DFT results

r2SCAN+rVV10 gives a (100)-oriented orthorhombic Co₂SrGeN surface (No. 63) (5.8 Å thick) a density of states within about 0.2 eV of the Fermi energy of 0.735 states/eV per atom. r2SCAN predicts that a (100)-oriented orthorhombic Sn₂Ge₃SeTe₄ surface (No. 44) (6.3 Å thick) has an E_surf of 0.45 J m-2. AM05 gives a neutral Ge vacancy (4-fold site) in SnGe3Si2N8 (C2/m) (28-atom cell) (remark: doubtful: the moment doesn't fit the electron count, so bands are partly filled on this k-mesh) a total spin magnetic moment of the cell of 0.674 μ_B and a maximum site-projected spin moment of 0.138 μ_B. N12 predicts that Sn substituting for In in Ag2InSe2S (Cc) (1 in 6) has a density of states within about 0.4 eV of the Fermi energy of 0.511 states/eV per atom. PBEsol gives a (001)-oriented orthorhombic Al₂NiTb surface (No. 63) (6.8 Å thick) a density of states within about 0.2 eV of the Fermi energy of 2.393 states/eV per atom, a spin polarisation in the vicinity of the Fermi level of -63.00 % and a maximum site-projected spin moment of 5.818 μ_B. r2SCAN gives tetragonal Cd₄S₂TeSe (No. 82) a hole conductivity effective mass (directional harmonic mean) of 0.298 mₑ, a G_VRH of 15.73 GPa, a VRH Young's modulus of 42.94 GPa, a formation energy referenced to the I-42d phases of Cd₂SSe and Cd₂STe of 4.721 meV per atom, a Poisson's ratio (Voigt–Reuss–Hill average) of 0.365 and a polycrystalline longitudinal sound velocity of 3.754 km s⁻¹. PBEsol predicts that a neutral V_In center (site 2 of 2) in rhombohedral Al₅In₂P₄As₃ (No. 160) (42 atoms/cell) (remark: doubtful) has a total spin magnetic moment of the cell of 0.250 μ_B and a maximum site-projected spin moment of 0.086 μ_B. MVS gives a (010)-oriented monoclinic Hf₃PTe₃ surface (No. 11) (9.6 Å thick) a vacuum work function of 4.19 eV. BEEF-vdW gives a sheet of Bi3Sb3S4Te5 (P1) (1 layer) (remark: doubtful: it includes the strain energy of another functional's geometry) an enthalpy of formation of -0.17 eV atom⁻¹. LDA gives a (100)-oriented tetragonal BiUTe surface (No. 129) (10.9 Å thick) a vacuum work function of 4.09 eV. HSE06 predicts that a N_O center (next to 2 Fe and 2 Ti) in triclinic iron dititanate (FeTi₂O₅) (No. 2) (1 out of 20) (remark: doubtful) has a theoretical maximum gap around the Fermi energy of 0.723 eV. r2SCAN gives monoclinic InSc₂Lu₂N₅ (No. 5) a hole conductivity effective mass (directional harmonic mean) of 0.449 mₑ.